Simulation summary

[r²SCAN] orthorhombic InS [Pnnm, No. 58], (001) biaxial strain, ε = -2.25% (remark: doubtful: it includes the strain energy of another functional's geometry): total energy per atom referenced to zero strain = 18.95 meV/atom
[r²SCAN] Ba2 O6 Sn1 Zr1 [Fm3̄m, No. 225], shear strain of +3.6% between the [001] and [110] directions: total energy per atom referenced to zero strain = 5.633 meV/atom, shearing stress = 3.470 GPa
[r²SCAN] Ba2 O9 Sr1 Ti3 [Cmmm, No. 65], +1.2% uniaxial strain parallel to [100]: total energy per atom referenced to zero strain = 1.529 meV/atom, axial stress under uniaxial loading (tensile positive) = 3.514 GPa
[GGA-PBEsol] Ge7 Si4 Sn1 [P3m1, No. 156], (0001) biaxial strain, ε = +1%: total energy per atom referenced to zero strain = 2.160 meV/atom, ⟨σ_∥⟩ (tension positive) = 1.550 GPa